{"compound": "c-boron nitride", "system": "Mg–Be complex (Mg_B–Be_B), charge -1, spin 1/2, about Cs symmetry, nucleus: B with 4 N at 1.49 to 1.58 Å, 1.49 Å from the atom with the most spin, mean of 2 alike", "method": "HSE", "remark": "in a test radical the isotropic part was over 25% off the all-electron value", "boron-11 hyperfine tensor eigenvalue closest to zero [MHz]": -15.4, "principal ¹¹B hyperfine coupling constant with the second-largest absolute value [MHz]": -21.5, "¹¹B principal hyperfine component Azz (largest in magnitude) [MHz]": -23.4, "core contribution to A_iso(¹¹B) [MHz]": 2.11}